Relaxed structures from a DFT study of the aqueous cleavage of the Si-O bond of Si(OH)3-OSi(OH)3 (a cluster model of SiO2) by H3PO4 with H3O⁺; 3 further explicit waters, its parts already together

They can include metastable forms and fragments. Learned potentials proposed many of the starting structures.

The reactants' complex (18 H, 15 O, 1 P and 2 Si atoms, charge +1, singlet), relaxed in B3LYP-D4 in a continuum of water:
36
pbc="F F F"
O 1.74 -1.686 0.797
Si 2.265 -0.376 -0.008
O 3.809 -0.628 -0.468
O 2.086 0.932 0.97
O 1.462 -0.121 -1.401
Si 0.168 0.5 -2.166
O 0.492 0.636 -3.754
O -0.232 1.927 -1.446
O -1.129 -0.478 -2.092
O -0.821 -1.379 1.944
P -2.158 -1.691 1.177
O -2.565 -0.61 0.227
O -3.306 -1.86 2.245
O -1.946 -3.085 0.542
O -1.83 1.828 0.627
O -0.602 -3.172 -1.6
O 1.849 3.279 -0.403
O -0.169 1.09 2.46
H 0.844 -1.678 1.191
H 4.48 -0.81 0.207
H 2.113 1.825 0.543
H 1.37 0.927 -4.043
H 0.512 2.512 -1.137
H -1.694 -0.487 -1.279
H -0.66 -0.426 2.248
H -2.25 0.908 0.497
H -3.133 -2.49 2.967
H 2.569 3.532 -1.004
H -1.244 1.955 -0.192
H -1.188 1.687 1.406
H -0.749 -2.273 -1.973
H -0.981 -3.79 -2.245
H 1.639 4.081 0.103
H -1.386 -3.143 -0.336
H -0.087 1.462 3.353
H 0.733 1.097 2.043
